Computed values

Na₃BrI₂ (110) in I4/mmm (15.7 Å slab) was studied in HSE06, where its IP equals 6.74 eV.
A sheet of MoTe2 was studied in MGGAC, where its IP equals 5.36 eV.
Within SCAN+rVV10, the neutral Va_O defect (next to 1 Mg and 2 Si) in a sheet of SnMgSi₂O₆ (simulation box of 30 atoms) (remark: doubtful) is found to have an IP of 3.33 eV.
Within r2SCAN, Ge₂SeTe (010) in Cm (8.1 Å slab) is found to have an IP of 5.08 eV.
Within HLE17, SrBa₂S₃ (101̄0) in P3̄m1 (3.8 Å slab) is found to have an IP of 4.42 eV.
Within HSE06, a sheet of HfMo2O8 in P-3m1 (1 layer) is found to have an IP of 10.00 eV.
Within LDA, a freestanding sheet of SbTeBr in P3m1 (2-layer-thick film) (remark: doubtful) is found to have an IP of 6.22 eV.
Within HSE06, Sn₂Pb₂MgSe₅ (100) in Imm2 (8.3 Å slab) is found to have an IP of 4.74 eV.
Within rVV10, a sheet of SnFBr in P21/m (3 layers) (remark: doubtful: the cells may differ in a second way, such as a distortion that only some of them made, so their differences needn't come from the stated change) is found to have an IP of 5.61 eV.
A sheet of YInSe3 in P3m1 (1 layer) was studied in mTASK (remark: doubtful), where its IP equals 7.43 eV.
A freestanding sheet of Sn₂TiS₆ in R3̄ (2-layer-thick film) was studied in r²SCAN+rVV10 (remark: doubtful: the cells may differ in a second way, such as a distortion that only some of them made, so their differences needn't come from the stated change), where its IP equals 7.10 eV.
Ge₃Si (110) in P2₁/m (H-passivated thin film, t = 10.1 Å) was studied in r2SCAN, where its IP equals 4.70 eV.
PtCaH₄ (100) in Immm (7.7 Å slab) was studied in HSE06, where its IP equals 6.00 eV.
Within r²SCAN+SOC, AlIn₂N₂As (100) in Imm2 (7.3 Å slab) is found to have an IP of 5.42 eV.
A freestanding sheet of HgCdTe₂ in P2₁/c (3-layer-thick film) was studied in rVV10, where its IP equals 5.37 eV.
Within SOGGA, a freestanding sheet of Sn₂ZrSe₆ in P3̄1m (2-layer-thick film) is found to have an IP of 5.99 eV.